{"formula": "Ga2GeO5", "sg": "Pnnm", "case": "hole transport", "xc": "r2SCAN + spin-orbit coupling", "remark": "The holes are so heavy that they may hop rather than move in bands, which the calculation assumes", "highest power factor normalised by the relaxation time at 300 K [×10¹⁰ W/(m K² s)]": 8.7, "highest power factor normalised by the relaxation time at 600 K [×10¹⁰ W/(m K² s)]": 12, "highest power factor normalised by the relaxation time at 900 K [×10¹⁰ W/(m K² s)]": 14}
{"formula": "La6MoO12", "sg": "R-3", "case": "at 300 K", "xc": "r²SCAN", "cutoff frequency for 50% of the phonon heat transport in 100 nm grains [1/cm]": 57, "cutoff frequency for 90% of the phonon heat transport in 100 nm grains [1/cm]": 156}
{"formula": "scandium sesquitelluride", "sg": "C2/m", "case": "hole transport", "xc": "r2SCAN + spin-orbit coupling", "remark": "The undoped crystal's own electrons and holes change the coefficient by 10 μV/K or more up to 10¹⁹ per cm³ at 300 K, up to 10²⁰ at 600 K and up to 10²⁰ at 900 K, and the second set's often at heavier doping and lower temperature too. Those values, of which some even have their sign reversed, hang on the overlap, and on giving electrons and holes the same relaxation time. r2SCAN can close a real gap. HSE06 gives these bands a gap of 0.22 eV", "Seebeck coefficient at 300 K and a carrier concentration of 1e+18 cm⁻³ [uV/K]": -15, "Seebeck coefficient at 300 K and a carrier concentration of 1e+19 cm⁻³ [uV/K]": 16, "Seebeck coefficient at 300 K and a carrier concentration of 1e+20 cm⁻³ [uV/K]": 52}
{"formula": "CsTe2O6", "sg": "R-3m", "case": "calculated at 300 K", "xc": "r²SCAN", "lattice heat conductivity [W/(m·K)]": 2.5, "κL (isotopically pure) [W/(m·K)]": 2.5, "κL at 100 nm grain size [W/(m·K)]": 2.0, "phononic thermal diffusivity [mm²/s]": 1.2, "CV per unit volume [MJ/(m³ K)]": 2.08, "heat-capacity-weighted anharmonic phonon linewidth as a percentage of frequency": 2.5}
{"formula": "Sr2Cu2S3", "sg": "C2/m", "case": "calculated at 300 K", "xc": "r²SCAN", "median mean free path of heat-carrying phonons [nm]": 20, "median group speed of heat-conducting phonon modes [km s⁻¹]": 2.1, "median τ of heat-carrying phonons [ps]": 8.8}
{"formula": "SrCaSn2O6", "sg": "Pmc21", "xc": "r²SCAN", "stiffness matrix element C11 [GPa]": 281, "stiffness matrix element C12 [GPa]": 107, "stiffness matrix element C13 [GPa]": 102, "stiffness matrix element C22 [GPa]": 265, "stiffness matrix element C23 [GPa]": 116, "stiffness matrix element C33 [GPa]": 276}
{"formula": "Bi3InS6", "sg": "R3m", "xc": "r2SCAN+rVV10 and r2SCAN", "stiffness matrix element C11 [GPa]": 85.0, "stiffness matrix element C12 [GPa]": 45.7, "stiffness matrix element C13 [GPa]": 18.4, "stiffness matrix element C33 [GPa]": 34.9, "stiffness matrix element C44 [GPa]": 12.9, "stiffness matrix element C14 [GPa]": 1.4}
{"formula": "SrAg6F8", "sg": "R-3", "xc": "r²SCAN", "clamped-ion dielectric permittivity ε(∞)": 3.39, "ionic permittivity": 6.76, "index of refraction (n)": 1.84, "birefringence Δn": 0.004, "normal-incidence reflectance below the band gap": 0.088, "electronic polarizability volume [Å³ per formula unit]": 24.8}
{"formula": "AgZnPO4", "sg": "P21/c", "xc": "r²SCAN", "vibrational frequency with the highest IR intensity [1/cm]": 1001, "integrated IR intensity (strongest peak) [km/mol]": 853, "total intensity of the IR-active modes [km/mol]": 3826, "largest ωLO among the polar modes [1/cm]": 1108}
{"formula": "RbCaAs", "sg": "P4/nmm", "xc": "r2SCAN+rVV10", "mass-specific isochoric heat capacity at 298 K [kJ/(kg K)]": 0.360}
{"formula": "BaB2S3O13", "sg": "Pnma", "xc": "r²SCAN", "distance to the convex hull [meV atom⁻¹]": 0.0, "E_coh [eV/atom]": 5.16, "calculated density [g/cm^3]": 3.20}
{"formula": "Nb4NiP", "sg": "P4/mcc", "xc": "r²SCAN", "one-dimensional rms displacement of Nb atoms at 0 K [Å]": 0.034, "one-dimensional rms displacement of Ni atoms at 0 K [Å]": 0.037, "one-dimensional rms displacement of P atoms at 0 K [Å]": 0.044}
{"formula": "BaAg2SnSe2S2", "sg": "C2", "xc": "HSE06 + spin-orbit coupling", "undoped thermopower S at 600 K with relaxation time inversely proportional to the DOS [uV/K]": -407, "undoped thermopower S at 900 K with relaxation time inversely proportional to the DOS [uV/K]": -248}
{"formula": "Sr6CoRu2O12", "sg": "C2/m", "xc": "r2SCAN+U", "rms displacement u_rms of Sr along [100] at T = 298 K [Å]": 0.088, "rms displacement of Sr along the b axis at 298 K [Å]": 0.090, "298 K rms displacement ⟨u_c²⟩^(1/2) of strontium atoms [Å]": 0.072, "rms displacement u_rms of Co along [100] at T = 298 K [Å]": 0.060, "rms displacement of Co along the b axis at 298 K [Å]": 0.061, "298 K rms displacement ⟨u_c²⟩^(1/2) of cobalt atoms [Å]": 0.070}
{"formula": "olivine-type NaTmGeO4", "case": "calculated at 600 K", "xc": "r²SCAN", "lattice heat conductivity [W/(m·K)]": 2.7, "κL (isotopically pure) [W/(m·K)]": 2.7, "κL at 100 nm grain size [W/(m·K)]": 2.1, "phononic thermal diffusivity [mm²/s]": 0.92, "CV per unit volume [MJ/(m³ K)]": 2.87, "heat-capacity-weighted anharmonic phonon linewidth as a percentage of frequency": 4.5}
{"formula": "SnP4", "sg": "P21/c", "case": "hole transport", "xc": "r2SCAN + spin-orbit coupling", "remark": "The undoped crystal's own electrons and holes change the coefficient by 10 μV/K or more up to 10²⁰ per cm³ at 300 K, up to 10²⁰ at 600 K and up to 10²¹ at 900 K, and the second set's often at heavier doping and lower temperature too. Those values, of which some even have their sign reversed, hang on the overlap, and on giving electrons and holes the same relaxation time. r2SCAN can close a real gap. HSE06 gives these bands no gap", "Seebeck coefficient at 600 K and a carrier concentration of 1e+18 cm⁻³ [uV/K]": -20, "Seebeck coefficient at 600 K and a carrier concentration of 1e+19 cm⁻³ [uV/K]": -19, "Seebeck coefficient at 600 K and a carrier concentration of 1e+20 cm⁻³ [uV/K]": -10, "Seebeck coefficient at 600 K and a carrier concentration of 1e+21 cm⁻³ [uV/K]": 47}